First-principles data

lanthanum yttrium oxide [No. 156], +4.5% (10-10) biaxial strain, out-of-plane dimension fixed / MACE-MPA-0+D3(BJ) (machine-learned potential) / strain energy 43.42 meV per atom / avg. in-plane stress (+ = tension) 9.387 GPa
antimony sulfide [No. 62], +1.5% uniaxial deformation along [010], cell otherwise fixed / PBE+D3(BJ) / strain energy 1.555 meV per atom / uniaxial stress σ (positive in tension) 1.398 GPa
TaMo [No. 166], (0001) biaxial strain, ε = +1.5% / PET-OMAD-S (machine-learned potential) / strain energy 5.574 meV per atom / avg. in-plane stress (+ = tension) 3.736 GPa
ZrTaCu2 [P4mm], +3% biaxial strain in the (001) plane, other dimensions held / EAM (force field) / strain energy 23.15 meV per atom / avg. in-plane stress (+ = tension) 7.661 GPa
LaYAl₂O₆ [No. 155], uniaxial strain ε = -2% along [0001] / DFT-PBE / strain energy 4.783 meV per atom / uniaxial stress σ (positive in tension) -6.902 GPa
33R-silicon carbide [No. 160], +3% uniaxial deformation along [11-20], cell otherwise fixed / MEAM (force field) / strain energy 12.18 meV per atom / uniaxial stress σ (positive in tension) 12.30 GPa
SiGe₂N₄ [No. 11], (001) biaxial strain, ε = +1.5% / PET-OMAD-S (machine-learned potential) / strain energy 5.999 meV per atom / avg. in-plane stress (+ = tension) 5.370 GPa
Ag3Cu3In2 [Pmm2], +2% uniaxial strain along [100], other dimensions held / PET-OMat-S (machine-learned potential) (remark: doubtful: it relaxed to a cell whose proportions differ from the given one's by over 8%) / strain energy 1.955 meV per atom / uniaxial stress σ (positive in tension) 1.615 GPa
BST50 [No. 225], (110) biaxial strain, ε = +1.2% / rigid-ion Morse (force field) / strain energy 3.812 meV per atom / avg. in-plane stress (+ = tension) 4.010 GPa
TiGe₂O₆ [No. 5], +2.25% (001) biaxial strain, out-of-plane dimension fixed / DFT-PBEsol / strain energy 1.898 meV per atom / avg. in-plane stress (+ = tension) 1.124 GPa
silica [No. 15], -2.25% (001) biaxial strain, out-of-plane dimension fixed / DFT-PBE / strain energy 4.389 meV per atom / avg. in-plane stress (+ = tension) -1.845 GPa
TlInGeCl₃I₃ [No. 160], (0001) biaxial strain, ε = -3% / rev-vdW-DF2 / strain energy 7.651 meV per atom / avg. in-plane stress (+ = tension) -1.253 GPa
lithium chromium titanate [No. 74], (010) biaxial strain, ε = +2.4% / rigid-ion Morse (force field) / strain energy 10.37 meV per atom / avg. in-plane stress (+ = tension) 6.297 GPa
HfZrNb₂O₈ [No. 115], (001) biaxial strain, ε = +3% / DFT-PBE / strain energy 32.76 meV per atom / avg. in-plane stress (+ = tension) 15.50 GPa
Ge₂N₂O [No. 44], uniaxial strain ε = -1.5% along [010] / PBEsol+D3(BJ) / strain energy 1.414 meV per atom / uniaxial stress σ (positive in tension) -1.991 GPa
gamma-dicalcium silicate [No. 62], (100) biaxial strain, ε = -2% / rigid-ion Morse (force field) / strain energy 5.739 meV per atom / avg. in-plane stress (+ = tension) -3.343 GPa